Calculated properties

α-cristobalite SiO2(101) surface with 4.9 single silanol groups/nm², reaction Sn-O-H* + SiH(NMe2)3 → Sn-O-SiH(NMe2)2* + HNMe2 (next cycle's ligand exchange; following O-H* + SnCl4 → O-SnCl3* + HCl and then O-SnCl3* + H2O → O-SnCl2(OH)* + HCl and then O-SnCl2(OH)* + H2O → O-SnCl(OH)2* + HCl and then O-SnCl(OH)2* + H2O → O-Sn(OH)3* + HCl; the grafted Sn is bonded to one O and one OH of the surface), 1.63 nm² cell by transition-state theory on HSE06-D3(BJ)//r2SCAN+rVV10 with a ωB97M-V cluster correction (remark: r2SCAN+rVV10 missed its lab check on barriers; a lower path may exist; the barrier may be largely the molecule's release from another site; the starting surface has a lower form) -> log10(k/s⁻¹) from the adsorbed state at 100 °C 6.5, log10(k/s⁻¹) from the adsorbed state at 200 °C 7.9, log10(k/s⁻¹) from the adsorbed state at 300 °C 8.8, log10(k/s⁻¹) from the adsorbed state at 400 °C 9.4
Si(100)-(2×1) surface with one NH2 and one H per dimer (all NH2 on the same side of the dimer row), etch step (*Si)2(*SiH)Si(NH2) + H2O(g) + H2O(g) → (*Si)2Si(NH2)(OH) + *SiH2 + H2O(g) (H2O breaking the Si-Si dimer bond, with a second H2O as the proton's relay), 1.18 nm² cell by transition-state theory on HSE06-D3(BJ)//r2SCAN+rVV10 (remark: r2SCAN+rVV10 missed its lab check on barriers; the saddle may be that of another motion) -> log10(k/s⁻¹) for barrier crossing from the adsorbed state at 25 °C -16.2, log10(k/s⁻¹) for barrier crossing from the adsorbed state at 250 °C -4.3, log10(k/s⁻¹) for barrier crossing from the adsorbed state at 600 °C 2.0
β-Si3N4(0001) functionalized with 6.0 NH2 and 6.0 NH per square nanometer, reaction N-H* + SiMe2Cl2 → N-SiMe2Cl* + HCl (first ligand exchange), 1.50 nm² cell by transition-state theory on r2SCAN+rVV10 (remark: this method missed its lab check on barriers) -> log10(k/s⁻¹) from the adsorbed state at 300 °C 5.4, log10(k/s⁻¹) from the adsorbed state at 400 °C 6.3
otherwise clean Ge(001)-2×1, reaction AlCl2* → AlCl* + Cl* (decomposition of an adsorbed fragment; the group's Cl moves to a surface Ge atom that is bonded to its site, and its Al atom bonds to a surface Ge atom that is two bonds from its site) at neighbouring atoms of two dimers in one row (Ge-AlCl2 and Ge-Cl), 2.56 nm² cell by transition-state theory on RPBE//r2SCAN+rVV10 (remark: r2SCAN+rVV10 missed its lab check on barriers; a higher saddle may lie on the way; a state with two lone dangling bonds may have a lower, spin-polarized form; the surface rearranged as it relaxed) -> log10[k(300 °C)/s⁻¹] 1.2, log10[k(400 °C)/s⁻¹] 2.9, log10[k(500 °C)/s⁻¹] 4.1
GaSb (110) surface, otherwise clean, reaction CH3* + H* → CH4(g) (recombinative desorption) at two bonded surface atoms (Ga-CH3 and Sb-H), 1.58 nm² cell by transition-state theory on ωB97M-V//r2SCAN+rVV10 (remark: r2SCAN+rVV10 missed its lab check on barriers) -> log10[k(400 °C)/s⁻¹] 0.9, log10[k(550 °C)/s⁻¹] 3.1, log10[k(700 °C)/s⁻¹] 4.6